Calculations on an O atom (bonded to 2 In and 1 Ga at 1.83 to 2.18 Å) in amorphous InGaZnO4 of low density (5.53 g/cm³) (defect-free, quenched sample 7) with r2SCAN (remark: such values missed their lab check; a learned potential made the glass) yield a NQCC C_Q for ¹⁷O of 4.44 MHz and an asymmetry parameter of the nuclear quadrupole interaction of 0.59.